Compound; Case; Theory; Remark; Result
slab model of the orthorhombic Pca21 HfO2 (101) surface (free-standing, 8 cation layers); polar direction c, strained +3% along both in-plane directions, compensating ions added per 39 Å² cell: 1 OH⁻ on the positive side, 1 H⁺ on the negative side; r²SCAN on r²SCAN+rVV10 geometries; not checked against measurements; "γ_surf (mean of both faces, relative to the equally strained crystal and free H2O at 0 K) 1.3 J/m2; energy relative to the bulk monoclinic (P21/c) phase without strain and free H2O at 0 K 514.6 meV per cation; ΔE_bulk of the parent crystal at the same strain vs. the strain-free m-phase (P21/c) 118.9 meV per cation; total-energy change per pair of compensating surface charges, relative to the bare film, with H2O consumed (negative if favored) -2.774 eV"
slab model of the orthorhombic Pca21 Hf0.5Zr0.5O2 (110) surface (free-standing, 8 cation layers); polar c axis, alternating Hf/Zr planes, 1 × (O → 2 Cl) per 37 Å² surface cell on each side; one-shot HSE06 on r²SCAN+rVV10 orbitals and geometries; not checked against measurements; "γ_surf (mean of both faces, relative to the crystal and free HCl and H2O at 0 K) 0.5 J/m2; total energy referenced to the monoclinic (P21/c) bulk crystal and isolated HCl and H2O at T = 0 K 203.8 meV per cation; energy of the parent bulk crystal relative to the bulk monoclinic (P21/c) phase 66.7 meV per cation; total-energy change per oxygen atom of the bare film replaced by 2 Cl, with uptake of HCl and release of H2O (exothermic if negative) -2.562 eV; ionization energy shift with respect to the bare film (referenced to the bulk band edge, average of both faces) 2.72 eV"
a free-standing (100) film of 6 cation layers cut from polar orthorhombic (Pca21) ZrO2; polar axis c, with 1 × (O replaced by 2 Cl) on each face per 26 Å² cell; PBEsol on r²SCAN+rVV10 geometries; not checked against measurements; "γ_surf (mean of both faces, relative to the crystal and free HCl and H2O at 0 K) 0.9 J/m2; total energy referenced to the monoclinic (P21/c) bulk crystal and isolated HCl and H2O at T = 0 K 288.6 meV per cation; energy of the parent bulk crystal relative to the bulk monoclinic (P21/c) phase 52.3 meV per cation; total-energy change per oxygen atom of the bare film replaced by 2 Cl, with uptake of HCl and release of H2O (exothermic if negative) -0.922 eV; magnitude of the vacuum-level step across the film 0.00 eV"